Simulation summary

KNaPdS2 (Cmc21), neutral Pd vacancy, 50-atom cell, from the pure elements; PET-OMat-S (machine-learned potential); energy of formation 2.5 eV
tetragonal Rh2AgGa2 (P4/mbm), (100) surface, 7.1 Å thick film; r²SCAN; specific surface energy 1.8 J m⁻²
rhombohedral Ga2Al3PAs4 (R3m), (11-20) surface, 8.0 Å thick film; r2SCAN+rVV10; electron affinity χ 4.1 eV
monoclinic CsRb2Au3As2 (C2/m); GGA-PBEsol; average volume per atom 30 Å³ per atom
tetragonal CaPdAuGa2 (P4/nmm); HSE06; calculated energy gap 0.0 eV
tetragonal Ca4PtAu (P4/mmm), (101) surface, 16.2 Å thick film; HISS; calculated energy gap 0.0 eV
Ni3In (P63/mmc); r2SCAN+rVV10; DOS within ~0.4 eV of EF 0.834 states/eV per atom; spin polarisation of the electronic states near the Fermi level -41.91 %; max. atomic spin moment ms 0.293 μB
MgSnP, slab cut parallel to the (10-11) plane, thickness t ≈ 8 Å (ordered-cell indices), Pb substitution at the outermost Sn sites; GGA-PBEsol; calculated energy gap 0.0 eV